Calculated properties

Ga3AuSc4 [P4/mmm, No. 123], (110)-oriented surface, slab thickness = 4.7 Å; GGA-PBEsol; surface energy: 1.4 J/m^2
GeSH2 [Cm, No. 8], neutral sulfur on the germanium site, 36-atom supercell, referenced to the pure elements; r2SCAN+rVV10; E_f: 2.2 eV
Al6Zn2Sr [P4/mmm, No. 123], neutral strontium on the aluminum site (site 1 of 3), supercell size: 36 atoms; r²SCAN; electronic DOS in a window of about ±0.4 eV centered on the Fermi energy: 0.385 states/eV per atom
La2CoPtGe4 [Amm2], (010) surface, 4.3 Å film; HSE; work function Φ: 3.3 eV
Cs3Li2Br5 [Imm2], neutral Li interstitial, 30-atom cell; GGA-PBEsol; theoretical largest spacing between adjacent energy levels near the Fermi level: 4.259 eV; theoretical gap between the highest occupied and lowest unoccupied levels: 0.000 eV
ZrTiTe4 [P2/m], S substituting for Te (next to 1 Ti and 2 Zr), 1 in 16; v2-sregTM; electronic DOS in a window of about ±0.4 eV centered on the Fermi energy: 0.415 states/eV per atom
Cu3Ca2O5 [Cmmm, No. 65], silver-for-calcium substitution, sublattice concentration 1/8; HSE; ΔE_sub: 6.4 eV
B5P2AsSb2 [C2], (100) surface, 15.3 Å film; rVV10 (remark: doubtful: it includes the strain energy of another functional's geometry); surface energy: 1.8 J/m^2
Pd2IrTe6 [P-31m, No. 162]; GGA-PBEsol; electronic DOS in a window of about ±0.4 eV centered on the Fermi energy: 0.386 states/eV per atom
cadmium stannate [Pbam, No. 55], beryllium-for-tin substitution, sublattice concentration 1/4; r²SCAN; total magnetic moment per cell: 0.000 μB; max. atomic spin moment m_s: 0.471 μB
SnPb3S3Se [R3m, No. 160], (11-20)-oriented surface, slab thickness = 10.4 Å; DFT-LDA (remark: doubtful: the cell's symmetry or starting geometry may have kept it from a lower structure); theoretical minimum direct band gap: 0.866 eV
CuRh3 [P-6m2, No. 187], (11-20)-oriented surface, slab thickness = 8.0 Å; DFT-LDA; electronic DOS in a window of about ±0.2 eV centered on the Fermi energy: 1.478 states/eV per atom
B2 RuTi [Pm-3m, No. 221], (110)-oriented surface, slab thickness = 8.6 Å; BLYP; electronic DOS in a window of about ±0.2 eV centered on the Fermi energy: 0.770 states/eV per atom
Pb2Pt [I4/mcm, No. 140], arsenic-for-lead substitution, sublattice concentration 1/16; SevenNet-l3i5 (machine-learned potential); ΔE_sub: 0.3 eV
NiZrGe [P63mc, No. 186], (10-10)-oriented surface, slab thickness = 7.1 Å; HSEsol; work function Φ: 4.7 eV
CoLa2MgC [P4/mmm, No. 123], aluminum-for-cobalt substitution, sublattice concentration 1/6; r2SCAN+rVV10; ΔE_sub: -0.2 eV
Ni2VGe, (010) slab, ~8 Å thick, indexed on the ordered crystal's axes, outermost Ni replaced by Co; LDA (VWN); electronic DOS in a window of about ±0.2 eV centered on the Fermi energy: 0.993 states/eV per atom
Y2ScGa2 [P4/mbm], In substituting for Ga, 1 in 12; r²SCAN; electronic DOS in a window of about ±0.4 eV centered on the Fermi energy: 0.880 states/eV per atom
PtCoZr4 [I422, No. 97]; GGA-PBEsol; E_form: -0.5 eV per atom
SnPbSSe [R-3m, No. 166], (10-10)-oriented surface, slab thickness = 6.0 Å; MACE-MPA-0 (machine-learned potential); surface energy: 0.3 J/m^2
LiSr2CuO4 [P4/mmm], neutral Cu vacancy, 32-atom cell, from the pure elements; GGA-PBEsol; E_f: 4.6 eV
C54 TiSi2 [Fddd], Pd substituting for Si, 1 in 24; SCAN+rVV10 (remark: doubtful: it includes the strain energy of another functional's geometry); ΔE_sub: 0.9 eV
Al4AuPt3La2 [P-4m2, No. 115], neutral gold-site vacancy, supercell size: 40 atoms; GGA-PBEsol; electronic DOS in a window of about ±0.4 eV centered on the Fermi energy: 0.689 states/eV per atom
Al4CuCo3 [P4/mmm, No. 123], germanium-for-aluminum substitution (13-fold site), sublattice concentration 1/16; GGA-PBEsol (remark: doubtful); total magnetic moment per cell: 0.277 μB